Computed values

## K4BeP2 (space group R-3m)
evGW0 from r2SCAN results
E_g^dir (evGW₀): 2.67 eV

## PTeO4F (space group Cc)
evGW0 from r2SCAN results
E_g^dir (evGW₀): 8.07 eV